{"formula": "gas-phase abstraction Ru(chd)(CO)3 + CH3 → Ru(cyclo[CH2CHCHCHCHCH])(CO)3 + CH4", "case": "chd: 1,3-cyclohexadiene", "xc": "PBE0-D3(BJ)//ωB97X-D3(BJ)", "remark": "the same calculation in ωB97M-V missed its lab check on activation energies", "activation enthalpy ΔH‡ at 298 K for the doublet pathway from isolated reactants [kJ/mol]": 17.1}
{"formula": "the gas-phase reaction Ru(Me-amd)2(CO)2 → RuH(Me-amd)(CO)2 + CH3NC(CH3)NCH2", "case": "Me-amd: N,N'-dimethylacetamidinate", "xc": "CCSD(T)//PBE0-D3(BJ)", "remark": "the same calculation in ωB97M-V missed its lab check on main-group barriers; the saddle lies below the separated products; a bond opens before this saddle, over an unknown barrier", "ΔH‡_298 (single step) [kJ/mol]": 122.2}
{"formula": "the gas-phase reaction CH3C(CH2)OH → CH2CCH2 + H2O", "xc": "r2SCAN-D4//PBE0-D3(BJ)", "remark": "the same calculation in ωB97M-V missed its lab check on main-group barriers", "ΔH‡_298 (single step) [kJ/mol]": 314.0}
{"formula": "gas-phase reaction BEtCl2 → BHCl2 + C2H4", "xc": "r2SCAN-D4//PBE0-D3(BJ)", "remark": "the same calculation in ωB97M-V missed its lab check", "ΔH^‡(298 K), single step [kJ/mol]": 178.0}
{"formula": "gas-phase reaction AlH2F → AlH + HF", "xc": "optB88-vdW//PBE0-D3(BJ)", "remark": "the same calculation in ωB97M-V missed its lab check on main-group barriers", "ΔH‡_298 (single step) [kJ/mol]": 304.0}
{"formula": "gas-phase oxidative addition IrCp(CO) + H2O → IrHCp(OH)(CO)", "xc": "ωB97M-V//ωB97X-D3(BJ)", "remark": "this method missed its lab check on activation energies; strong spin-orbit coupling is left out", "enthalpy of activation at 298 K (triplet pathway, from separated reactants) [kJ/mol]": 129.4}
{"formula": "gas-phase reaction MoOCl4 + Si(OH)2(OSiH3)2 → MoO(OSi(OH)(OSiH3)2)Cl3 + HCl", "case": "second reactant: a molecular model of a geminal silanol; surface modeled: silica", "xc": "r2SCAN-D4//ωB97X-D3(BJ)", "remark": "not checked against measurements", "singlet TS enthalpy relative to isolated reactants (T = 298 K) [kJ/mol]": -1.6}
{"formula": "gas-phase reaction Ga(iPr-amd)3 + H2O → Ga(OH)(iPr-amd)2 + HiPr-amd", "case": "iPr-amd: N,N'-diisopropylacetamidinato", "xc": "PBE0-D3(BJ)", "remark": "not checked against measurements; the barrier from the reactants' complex may be much higher", "enthalpy of activation, ΔH‡, at T = 298 K for a single step, with separated reactants as the zero of enthalpy [kJ/mol]": 26.4, "activation entropy at 298 K and 1 bar for a single step, relative to separated reactants [J/(mol K)]": -169}
{"formula": "the gas-phase reaction Si2H6 + HF → SiH3F + SiH4", "xc": "CCSD(T)//PBE0-D3(BJ)", "remark": "not checked against measurements; the barrier from the reactants' complex may be much higher", "enthalpy of activation, ΔH‡, at T = 298 K for a single step, with separated reactants as the zero of enthalpy [kJ/mol]": 156.0}
{"formula": "gas-phase reaction Ta(tBu)F4 → TaHF4 + Me2C=CH2", "xc": "r2SCAN-D4//PBE0-D3(BJ)", "remark": "not checked against measurements", "ΔH^‡(298 K), single step [kJ/mol]": 128.1}
{"formula": "gas-phase reaction Al(dmap)(CH3)2 → Al(CH3N(CH3)CHCH(CH3)O)(CH3) + CH4", "case": "dmap: 1-dimethylamino-2-propoxide", "xc": "rev-vdW-DF2//PBE0-D3(BJ)", "remark": "the same calculation in ωB97M-V missed its lab check on main-group barriers", "ΔH‡_298 (single step) [kJ/mol]": 233.9}
{"formula": "gas-phase reaction SiF4 + NH3 → SiF3(NH2) + HF", "xc": "ωB97M(2)//PBE0-D3(BJ)", "remark": "not checked against measurements; the barrier from the reactants' complex may be much higher", "enthalpy of activation, ΔH‡, at T = 298 K for a single step, with separated reactants as the zero of enthalpy [kJ/mol]": 107.2}
{"formula": "gas-phase ligand exchange Ni(CH2CHCH2)Cp + SiH2Cl2 → NiCpCl + SiH2ClCH2CHCH2", "xc": "PBE0-D3(BJ)//ωB97X-D3(BJ)", "remark": "not checked against measurements", "enthalpy of activation at 298 K (triplet pathway, from separated reactants) [kJ/mol]": 67.1}
{"formula": "the gas-phase protolysis HfF4 + HCOOH → Hf(HCOO)F3 + HF", "xc": "ωB97M-V//ωB97X-D3(BJ)", "remark": "this method missed its lab check on activation energies; the saddle lies below the separated products", "singlet TS enthalpy relative to isolated reactants (T = 298 K) [kJ/mol]": -19.5}
{"formula": "gas-phase reaction TiH(OtBu)3 → Ti(OtBu)2 + tBuOH", "xc": "ωB97M(2)//PBE0-D3(BJ)", "remark": "not checked against measurements; the saddle lies below the separated products; the program warned about an electronic state; the products need a change of spin", "ΔH^‡(298 K), single step [kJ/mol]": 241.1}
{"formula": "gas-phase ligand exchange GeCl4 + Al(N(CH3)2)3 → GeCl3N(CH3)2 + Al(N(CH3)2)2Cl", "xc": "PW6B95-D3(BJ)//ωB97X-D3(BJ)", "remark": "not checked against measurements", "singlet TS enthalpy relative to isolated reactants (T = 298 K) [kJ/mol]": -7.7}